grain-boundary Cu in fcc Al, S11 (113)[1-10] symmetric tilt boundary, A = 0.93 nm² per solute / RPBE (remark: the same calculation in r2SCAN missed its lab check) / segregation energy at the most stable site, relative to a substitutional site in bulk Al (negative = favorable segregation) -0.05 eV